rhodium orthovanadate (RhVO4) in I41md was studied in Meep, on r2SCAN with the gap of HSE06, where its WGP ER (λ = 193 nm) equals 32.6 dB and its WGP transmission T (λ = 193 nm) equals 27 %. the barium gadolinium oxide Ba3Gd4O9 in R32 was studied in r2SCAN (remark: the magnetic order is undecided), where its maximum magnetic moment on an individual atom equals 6.83 μ_B, its saturation magnetization equals 0.00 T and its min(E_non-FM) − EFM equals -2 meV per magnetic atom. CoZn3 intermetallic in P-6m2 was studied in r2SCAN, where its V/N equals 13 A^3/atom. the lead scandium telluride PbSc3Te6 in C2/m (spin-orbit: if heavy) was studied in the bands' velocities (r2SCAN, with PBEsol's spin-orbit correction), where its Drude plasma energy at the r2SCAN level, with any correction for the spin-orbit interaction equals 1.96 eV. the scandium indium selenide ScInSe3 in R3m was studied in HSE06, where its calculated energy band gap equals 1.7 eV. Be2GeS4 in Pmn21 was studied in DD-r2SCANH with spin-orbit coupling, where its calculated energy band gap equals 3.6 eV. ordered ZnI1.5Br1.5(11-1) surface in C2 was studied in r2SCAN (remark: may be polar), where its surface energy σ equals 0.2 J/m². Within r2SCAN, the (102) surface of BiCuOSe in P4/nmm is found to have an E_vac − E_VBM of 4.0 eV. Within r2SCAN, Ca3Mg2Al4Si4P2 in C2/m is found to have a G-modulus of 48 GPa and a Young's modulus of 114 GPa. Within r2SCAN, BaLaMgTaO6 in P21 is found to have a calculated density of 7.30 g/cm3, an energy above the convex hull of competing phases of 1 meV per atom and an energy of cohesion of 6.66 eV/atom. Within r2SCAN+U, V3(BO3)2 in Pnnm is found to have a heat of formation of -2.4 eV/atom. Sr2BiScO6 in P21/c was studied in r2SCAN's harmonic phonons, where its ΔEg(ZPR) at fixed lattice constants with r²SCAN phonons equals -570 meV and its ΔEg(300 K) at fixed lattice parameters with r2SCAN phonons equals -688 meV. ordered Hg0.25Cd0.5Zn0.25Se in I-4 was studied in r2SCAN+rVV10, where its V/N equals 27 A^3/atom. Within AMSET without the carriers' screening of phonons (r2SCAN's bands fitted to HSE06's, with spin-orbit coupling), Ge2Te3 in P1 is found to have a relative contribution of polar optical phonons to electron scattering in the pure crystal at 600 K of 89 %, an n-type power factor anisotropy at 600 K (AMSET, best-axis peak over worst-axis value at the same doping) of 3.6, an AMSET-calculated best-axis power factor (PF) at 600 K, maximized over electron concentration of 13.0 μW/(cm K²), an electron conductivity σn at 600 K (10¹⁹ electrons/cm³, AMSET) of 12 S/cm and a μn from AMSET at 600 K and 10¹⁹ electrons/cm³ of 8 cm²/(V s). The (01-18) surface of ZnGaSbTe in R3m was studied in r2SCAN+rVV10, where its surface energy σ equals 0.6 J/m². Within Meep, on r2SCAN with the gap of HSE06, TlPb2LaSnSe4S in R3m is found to have a WGP ER (λ = 365 nm) of 62.5 dB and a WGP transmission T (λ = 365 nm) of 58 %.